First-principles data

Q: What does HSE06-D3(BJ)//r2SCAN+rVV10 give for the reaction O-H* + TaF5 → O-TaF4* + HF (first ligand exchange) on hydroxylated α-Al₂O₃ (0001) with a bridging OH density of 15.3 nm⁻² (1.37 nm² cell) (remark: not checked against measurements; includes a rearrangement of the surface)?
A: The ΔE_ads of the pre-reaction complex (negative when bound) is -2.03 eV.